With r²SCAN, we obtain for MgBeHg2Te4 [I-42m] a conduction-band effective mass of 0.10 m₀.
With WC, we obtain for ordered In0.25Al0.75Sb0.5As0.5 [R3m, #160] (remark: doubtful: the gap is so narrow that the bands may be inverted) a conduction-band effective mass of 0.04 m₀.
Calculations on Hg1 K1 Rb1 Te1 [F-43m, #216] with SCAN yield a conduction-band effective mass of 0.38 m₀.
Calculations on ordered Rb0.5Na0.5MgSb [P4mm, #99] with PBEsol+D3(BJ) (remark: doubtful) yield a conduction-band effective mass of 0.41 m₀.
With rMGGAC, we obtain for Ga2SeS4 [C2/m] a conduction-band effective mass of 0.42 m₀.
Calculations on Al2AsP [C222] with GGA-PBEsol yield a conduction-band effective mass of 0.31 m₀.
With r²SCAN, we obtain for Hf1 Li2 O6 W1 [R-3, #148] a conduction-band effective mass of 0.71 m₀.
With LDA, we obtain for Bi1 Ca4 I1 S2 [I4/mmm, #139] a conduction-band effective mass of 0.24 m₀.
With LDA, we obtain for Be1 H1 Sb1 Sr1 [P3m1, #156] a conduction-band effective mass of 0.60 m₀.
Calculations on ordered Al0.8Ga0.2N [Immm, #71] with optB88-vdW yield a conduction-band effective mass of 0.54 m₀.
Calculations on Rb2Ag2TiSe4 [C222] with r²SCAN yield a conduction-band effective mass of 0.94 m₀.
With r²SCAN, we obtain for lutetium tantalate (LuTaO4) [Cmc21, #36] a conduction-band effective mass of 1.64 m₀.
With GGA-PBEsol, we obtain for Be2Cd3Se5 [R3m] a conduction-band effective mass of 0.11 m₀.
Calculations on S4 Sn1 W1 [P-6m2, #187] with HSE06+D3(BJ) yield a conduction-band effective mass of 0.55 m₀.
With HSE06+D3(BJ), we obtain for Bi1 Ge1 In1 S1 [P3m1, #156] a conduction-band effective mass of 0.22 m₀.
With GGA-PBEsol, we obtain for Al5AsSb4 [R3m] a conduction-band effective mass of 0.11 m₀.